Calculated properties

Boltzmann equation in r²SCAN+U gives monoclinic BaMoO4 (barium molybdate) in P21/c, no. 14 (temperature: 300, grain: 10) a κl,avg (300 K, phonon BTE, r2SCAN+U) of 1.01 W m-1 K-1, a r2SCAN+U BTE phonon thermal conductivity κph in the direction of poorest heat conduction at 300 K of 0.78 W m-1 K-1, a ratio of κph along the most conductive direction to that along the least conductive (300 K, Boltzmann equation, r²SCAN+U) of 1.70, a r2SCAN+U BTE mode-averaged phonon linewidth normalized by frequency at 300 K of 5.16 %, a relative contribution of phonon coherences to the lattice thermal conductivity at 300 K (BTE, r2SCAN+U) of 37.48 % and a direction-averaged κL for 10 nm grains at 300 K from the r²SCAN+U phonon BTE of 0.70 W m-1 K-1.
Boltzmann equation in r²SCAN+U gives cubic Ni2In2O7 in Fd-3m, no. 227 (temperature: 300, grain: 50) a κl,avg (300 K, phonon BTE, r2SCAN+U) of 7.41 W m-1 K-1, a r2SCAN+U BTE phonon thermal conductivity κph in the direction of poorest heat conduction at 300 K of 7.41 W m-1 K-1, a ratio of κph along the most conductive direction to that along the least conductive (300 K, Boltzmann equation, r²SCAN+U) of 1.00, a r2SCAN+U BTE mode-averaged phonon linewidth normalized by frequency at 300 K of 2.08 %, a relative contribution of phonon coherences to the lattice thermal conductivity at 300 K (BTE, r2SCAN+U) of 9.83 % and a r2SCAN+U direction-averaged lattice thermal conductivity κL for 50 nm grains at 300 K of 3.9 W m-1 K-1.
Boltzmann equation in r²SCAN+U gives monoclinic Ba2TiO4 (barium orthotitanate) in P21/c, no. 14 (temperature: 300) a κl,avg (300 K, phonon BTE, r2SCAN+U) of 1.24 W m-1 K-1, a r2SCAN+U BTE phonon thermal conductivity κph in the direction of poorest heat conduction at 300 K of 1.08 W m-1 K-1, a ratio of κph along the most conductive direction to that along the least conductive (300 K, Boltzmann equation, r²SCAN+U) of 1.41, a mean relative phonon linewidth at 300 K (r2SCAN+U) of 5.0 % and a relative coherence contribution to the lattice thermal conductivity at 300 K (r2SCAN+U) of 30 %.
Boltzmann equation in r²SCAN+U gives orthorhombic KCuO2 (potassium cuprate(III)) in Cmcm, no. 63 (temperature: 300) a κl,avg (300 K, phonon BTE, r2SCAN+U) of 6.26 W m-1 K-1, a lattice thermal conductivity along the least conductive direction at 300 K (r2SCAN+U) of 2.10 W m-1 K-1, a ratio of the largest to the smallest principal lattice thermal conductivity at 300 K in r2SCAN with a Hubbard U correction of 6.3, a mean relative phonon linewidth at 300 K (r2SCAN+U) of 2.5 % and a relative contribution of phonon coherences to the lattice thermal conductivity at 300 K (BTE, r2SCAN+U) of 4.00 %.
Boltzmann equation in r²SCAN+U predicts that Cs2InHfV3O12 in P213 (temperature: 300) has a κl,avg (300 K, phonon BTE, r2SCAN+U) of 1.07 W m-1 K-1, a r2SCAN+U BTE phonon thermal conductivity κph in the direction of poorest heat conduction at 300 K of 1.07 W m-1 K-1, a ratio of κph along the most conductive direction to that along the least conductive (300 K, Boltzmann equation, r²SCAN+U) of 1.00 and a mean relative phonon linewidth at 300 K (r2SCAN+U) of 4.5 %.
Boltzmann equation in r²SCAN+U predicts that tetragonal Ti3SnO8 in P-4m2, no. 115 (temperature: 300) has a κl,avg (300 K, phonon BTE, r2SCAN+U) of 9.11 W m-1 K-1, a lattice thermal conductivity along the least conductive direction at 300 K (r2SCAN+U) of 5.10 W m-1 K-1, a ratio of the largest to the smallest principal lattice thermal conductivity at 300 K in r2SCAN with a Hubbard U correction of 2.2, a mean relative phonon linewidth at 300 K (r2SCAN+U) of 3.0 % and a relative contribution of phonon coherences to the lattice thermal conductivity at 300 K (BTE, r2SCAN+U) of 6.87 %.
Boltzmann equation in r²SCAN+U gives tetragonal Mg3NiO4 in P4/mmm, no. 123 (temperature: 300, grain: 20) (remark: without scattering by spins) a κl,avg (300 K, phonon BTE, r2SCAN+U) of 32.96 W m-1 K-1, a r2SCAN+U BTE phonon thermal conductivity κph in the direction of poorest heat conduction at 300 K of 26.24 W m-1 K-1, a ratio of κph along the most conductive direction to that along the least conductive (300 K, Boltzmann equation, r²SCAN+U) of 1.38 and a r2SCAN+U direction-averaged lattice thermal conductivity κL for 20 nm grains at 300 K of 10.0 W m-1 K-1.
Boltzmann equation in r²SCAN+U gives monoclinic Mo2Si2O7 in C2/m, no. 12 (temperature: 300) (remark: without scattering by spins) a κl,avg (300 K, phonon BTE, r2SCAN+U) of 14.83 W m-1 K-1, a lattice thermal conductivity along the least conductive direction at 300 K (r2SCAN+U) of 13.2 W m-1 K-1 and a ratio of κph along the most conductive direction to that along the least conductive (300 K, Boltzmann equation, r²SCAN+U) of 1.29.
Boltzmann equation in r²SCAN+U gives orthorhombic CrIr2V3O12 in Imm2, no. 44 (temperature: 300, grain: 50) (remark: without scattering by spins) a κl,avg (300 K, phonon BTE, r2SCAN+U) of 16.45 W m-1 K-1, a r2SCAN+U BTE phonon thermal conductivity κph in the direction of poorest heat conduction at 300 K of 14.63 W m-1 K-1, a ratio of κph along the most conductive direction to that along the least conductive (300 K, Boltzmann equation, r²SCAN+U) of 1.33 and a r2SCAN+U direction-averaged lattice thermal conductivity κL for 50 nm grains at 300 K of 4.6 W m-1 K-1.
Boltzmann equation in r²SCAN+U gives tetragonal Pt2TiO6 in P42/mnm, no. 136 (temperature: 300) a κl,avg (300 K, phonon BTE, r2SCAN+U) of 29.86 W m-1 K-1, a r2SCAN+U BTE phonon thermal conductivity κph in the direction of poorest heat conduction at 300 K of 26.69 W m-1 K-1, a ratio of κph along the most conductive direction to that along the least conductive (300 K, Boltzmann equation, r²SCAN+U) of 1.36, a r2SCAN+U BTE mode-averaged phonon linewidth normalized by frequency at 300 K of 0.78 % and a relative contribution of phonon coherences to the lattice thermal conductivity at 300 K (BTE, r2SCAN+U) of 1.17 %.
Boltzmann equation in r²SCAN+U gives MgFe2F6 in Pnnm (temperature: 300) (remark: without scattering by spins) a κl,avg (300 K, phonon BTE, r2SCAN+U) of 3.72 W m-1 K-1, a lattice thermal conductivity along the least conductive direction at 300 K (r2SCAN+U) of 1.41 W m-1 K-1 and a ratio of the largest to the smallest principal lattice thermal conductivity at 300 K in r2SCAN with a Hubbard U correction of 5.
Boltzmann equation in r²SCAN+U predicts that tetragonal PtTiO4 in I41md, no. 109 (temperature: 300) has a κl,avg (300 K, phonon BTE, r2SCAN+U) of 18.16 W m-1 K-1, a r2SCAN+U BTE phonon thermal conductivity κph in the direction of poorest heat conduction at 300 K of 16.72 W m-1 K-1, a ratio of κph along the most conductive direction to that along the least conductive (300 K, Boltzmann equation, r²SCAN+U) of 1.26, a r2SCAN+U BTE mode-averaged phonon linewidth normalized by frequency at 300 K of 1.27 % and a relative contribution of phonon coherences to the lattice thermal conductivity at 300 K (BTE, r2SCAN+U) of 2.61 %.
Boltzmann equation in r²SCAN+U predicts that ZnFeO2 in P42/mmc (temperature: 300) (remark: without scattering by spins) has a κl,avg (300 K, phonon BTE, r2SCAN+U) of 22.29 W m-1 K-1, a r2SCAN+U BTE phonon thermal conductivity κph in the direction of poorest heat conduction at 300 K of 13.04 W m-1 K-1 and a ratio of κph along the most conductive direction to that along the least conductive (300 K, Boltzmann equation, r²SCAN+U) of 2.06.
Boltzmann equation in r²SCAN+U predicts that tetragonal CdFe2F6 in P42/mnm, no. 136 (temperature: 300, grain: 50) (remark: without scattering by spins) has a κl,avg (300 K, phonon BTE, r2SCAN+U) of 3.38 W m-1 K-1, a r2SCAN+U BTE phonon thermal conductivity κph in the direction of poorest heat conduction at 300 K of 3.22 W m-1 K-1, a ratio of κph along the most conductive direction to that along the least conductive (300 K, Boltzmann equation, r²SCAN+U) of 1.15 and a r2SCAN+U direction-averaged lattice thermal conductivity κL for 50 nm grains at 300 K of 2.5 W m-1 K-1.
Boltzmann equation in r²SCAN+U+rVV10 predicts that orthorhombic MoOF2 in Cmcm, no. 63 (temperature: 300) (remark: without scattering by spins) has a κl,avg (300 K, phonon BTE, r2SCAN+U) of 6.75 W m-1 K-1, a lattice thermal conductivity κl along the lowest-conductivity direction at 300 K, calculated using r²SCAN+U with a dispersion correction of 1.94 W m-1 K-1 and a ratio of κph along the most conductive direction to that along the least conductive (300 K, Boltzmann equation, r²SCAN+U) of 4.92.
Boltzmann equation in r²SCAN+U gives VF2 in Pnma (temperature: 300) (remark: without scattering by spins) a κl,avg (300 K, phonon BTE, r2SCAN+U) of 13.50 W m-1 K-1, a lattice thermal conductivity along the least conductive direction at 300 K (r2SCAN+U) of 6.97 W m-1 K-1 and a ratio of the largest to the smallest principal lattice thermal conductivity at 300 K in r2SCAN with a Hubbard U correction of 3.7.